Calculated properties

Calculations on a (0001)-oriented surface of Bi₄GeTe₇ (No. 164) with r2SCAN+rVV10 yield an electron affinity χ from a semilocal functional of 4.23 eV and a depth of the valence band maximum below the vacuum level in semilocal DFT of 4.78 eV. Calculations on YSc₃O₆ (No. 206) with r2SCAN+rVV10 yield a mass density of 4.24 g/cm³, a decomposition energy (negative if stable) of 32 meV per atom and an E_coh of 7.29 eV/atom. Calculations on Zn on Sc's site in Sc2O3 (R-3c) with the study of a defect (r2SCAN, along one configuration coordinate) yield a full width at half maximum of the defect emission at room temperature of 0.59 eV and a defect electron-phonon coupling strength (Huang-Rhys S) of 12.8. With r2SCANh, we obtain for Ga₁₅Mo₈SbO₄₈ (No. 42) a V/N of 10.3 Å³/atom. With r2SCAN+rVV10, we obtain for CsAg₃Se₂ (No. 12) an elongation of the crystal's equilibrium form of 1.19, a flatness of the equilibrium crystal habit of 1.08, a dominant facet family's share of the equilibrium crystal shape (ECS) area of 23 %, a mean specific surface energy of the Wulff polyhedron of 0.44 J/m2, an energy of formation of a 5 nm nanocrystal of -0.439 eV/atom and a sphericity of the Wulff shape of 0.92. Measurements on WC (P-6m2) find a work function of 4.3 eV (approximate value). Calculations on a (11-20)-oriented surface of hexagonal tungsten monocarbide with r2SCAN yield an E_vac − E_F of 4.69 eV. Calculations on Sc₅Sb₄S (No. 166) with r2SCAN+rVV10 yield a mass density of 5.25 g/cm³, a decomposition energy (negative if stable) of 42 meV per atom, an E_coh of 4.83 eV/atom and an electronic DOS g(E_F) of 0.25 per eV per atom. With r2SCAN, we obtain for a (001)-oriented surface of LiHfAl₆ (No. 123) a surface formation energy of 0.99 J/m2. With HSE06, we obtain for rhombohedral tetraaluminium tricarbide (No. 166) a computed direct band gap of 2.88 eV. With r2SCAN+D4, we obtain for Ta₂NbTe₆ (No. 12) a G of 24 GPa and a Young's modulus of 59 GPa. With r2SCAN+rVV10, we obtain for AgZn₂GaS₄ (No. 121) a formation energy from the elements of -0.79 eV/atom. With DD-r2SCANH with spin-orbit coupling, we obtain for Ca₄ZnO₅ (No. 166) a computed bandgap of 6.26 eV. With r2SCAN+rVV10, we obtain for a (010)-oriented surface of TlBrCl (No. 42) an ionization potential (IP) of 7.00 eV. Calculations on Pr₂₄Mg₇Mo (No. 123) with PBEsol yield a G of 18 GPa and a Young's modulus of 46 GPa. With r2SCAN, we obtain for Ca₄Co₃O₁₀ (No. 14) a V/N of 11.1 Å³/atom. Calculations on Zr2Te (Pnma) with r2SCAN yield a minimum swap energy ΔE_swap over pairs of unlike atoms of 2.64 eV.